DFT results

## Ta$_2$NbSi$_6$ (001) [No. 21], 19.8 Å thick layer
GGA-PBEsol results
electronic DOS in a window of about ±0.2 eV centered on the Fermi energy: 0.584 states/eV per atom

## PtNiGe$_2$ (010) [No. 26], 6.1 Å thick layer
GGA-PBE results
electronic DOS in a window of about ±0.2 eV centered on the Fermi energy: 0.630 states/eV per atom